## CsK₄ClI₄ (No. 71)
SCAN+rVV10 results
remark: doubtful: it includes the strain energy of another functional's geometry
Cs₅ClI₄–K₅ClI₄ mixing energy (Immm endmembers as reference): 9.578 meV atom⁻¹

## Cs₄KClI₄ (No. 71)
optB86b-vdW results
remark: doubtful: it includes the strain energy of another functional's geometry
Cs₅ClI₄–K₅ClI₄ mixing energy (Immm endmembers as reference): 8.556 meV atom⁻¹